{"formula": "non-crystalline InGaZnO₄ formed by cooling at 270 kelvin per picosecond", "case": "Ga atom (bonded to 4 O; 2.34 Å from the defect) at interstitial H (charge +1; as a hydroxyl; nearest metals Ga at 2.3 Å, In at 2.5 Å, Ga at 2.5 Å, Zn at 2.6 Å and Ga at 2.7 Å)", "xc": "DFT-r2SCAN", "remark": "not checked against measurements; a learned potential made the glass; without the cell's charged background, about 0.2 eV higher per unit of positive charge; with the core hole its sign may differ", "Ga 1s XPS binding energy shift (initial-state approximation) referenced to the mean of all Ga sites in the defect-free film [eV]": 0.31, "initial-state chemical shift of the Ga 1s XPS binding energy from the same atom's defect-free value [eV]": 0.24}